Q: What does r2SCAN+rVV10 give for a free-standing (-111) film of 6 cation layers cut from monoclinic (P21/c) ZrO2 (2×1 cell, bare, doped with 2 Al for Zr and 1 O vacancy per 89 Å² cell, dopants in the outermost cation layer) (remark: not checked against measurements; the k-mesh can miss a band edge)?
A: The ionisation energy at the face closer to the dopants is 6.47 eV, the ionisation energy of the far face is 6.85 eV, the depth of the conduction band minimum below the vacuum level of the face near the dopants is 2.56 eV, the electron affinity (E<sub>vac</sub> − E<sub>C</sub>), far face is 2.95 eV and the computed energy gap (counting any surface states) is 3.9 eV.

Q: What does DD-PBE0 give for V_O in a-In-Sn-Zn-O (In:Sn:Zn = 1:1:1) (averaged over sites) (remark: a learned potential made the glass; leaves out levels buried in the valence band, so may be too shallow; some of its traps are shallow in r2SCAN, and may ionise in a larger cell)?
A: The occupied defect-state KS energy minus CBM energy, charge 0 is -1.53 eV.

Task: estimate the ωB97M(2) with measured sublimation enthalpies and rev-vdW-DF2's formation energy of the solid result for the reaction 2 Ni(iPr-amd)2(g) + 7 AlI3(g) + 13/2 H2(g) → Ni2Al3(s) + 4 Al(iPr-amd)I2(g) + 13 HI(g) (iPr-amd: N,N'-diisopropylacetamidinate) (remark: the same calculation in ωB97M-V missed its lab check).
Answer: 298 K reaction enthalpy -0.52 eV

Task: estimate the HSE result for the Os<sub>Hf</sub> defect in monoclinic hafnium(IV) oxide (charge -1, spin 1/2, about C1 symmetry, nucleus: O with 1 Os at 2.01 Å and 2 Hf at 2.03 to 2.07 Å, 2.01 Å from the atom with the most spin).
Answer: ¹⁷O principal hyperfine coupling constant (smallest in magnitude) 2.24 MHz, intermediate-magnitude principal value of the ¹⁷O hyperfine tensor 5.03 MHz, principal component of A(¹⁷O) with the largest absolute value -12.1 MHz and core-polarisation term of the isotropic ¹⁷O HFCC 2.42 MHz

Task: estimate the r²SCAN result for Ge on Si's site next to interstitial N in diamond cubic Si (Fd-3m) (net spin 1 μB at charge 0 and 0 μB at charge -1, in a metastable form at charge 0) (remark: such values missed their lab check).
Answer: Franck–Condon relaxation energy in charge state 0 after a vertical transition from charge state -1 0.09 eV, Huang–Rhys factor on the q = 0 potential energy surface, starting from the q = -1 structure 4.5, effective mode energy in charge state 0, one-dimensional 0/-1 configuration coordinate 20 meV, Franck–Condon relaxation energy in charge state -1 after a vertical transition from charge state 0 0.11 eV, Huang–Rhys factor on the q = -1 potential energy surface, starting from the q = 0 structure 6.6 and effective mode energy in charge state -1, one-dimensional 0/-1 configuration coordinate 17 meV

Q: What does rev-vdW-DF2 give for Sc(Me-amd)Cp2 adsorbed on Al/Sc-terminated Al3Sc(111) precovered with 15.3 Al per nm² (2.03 nm² cell, Me-amd: N,N'-dimethylacetamidinate) (remark: the surface itself rearranges; the layer rearranges into a higher form than its reference, and a lower one may exist)?
A: The adsorbate net charge from Bader charge analysis is -0.10 e, the Δφ on adsorption is -0.70 eV and the ω<sub>max</sub> of the adsorbate (harmonic) is 3154 cm^-1.

Task: estimate the DFT-LDA result for (Zn, Ta) co-doped SrZrO<sub>3</sub> perovskite (1 Zn and 2 Ta on Zr sites per 8 f.u.) (lowest-energy arrangement found, stress-free relaxation, SG P-1, pseudocubic axes chosen so a ≤ b ≤ c, single domain at 0 K with strain fixed) (remark: not checked against measurements).
Answer: secant permittivity along b between ±1 MV/cm 38.9, P(1 MV/cm) − P(0) along b 3.36 μC cm⁻² and energy storage density at 1 MV/cm along b 1.66 J/cm³

Task: estimate the rev-vdW-DF2 result for WCl<sub>5</sub> on Si-terminated tetragonal WSi<sub>2</sub>(112) in the presence of preadsorbed chlorine (6.4 × 10¹⁴ atoms/cm²) (simulation cell of 1.24 nm² in the surface plane) (remark: this method missed its lab check on clean surfaces; the surface itself rearranges; the layer has a lower arrangement that the search missed; may include a further rebuilding of the surface).
Answer: adsorption energy (negative values indicate binding) -0.59 eV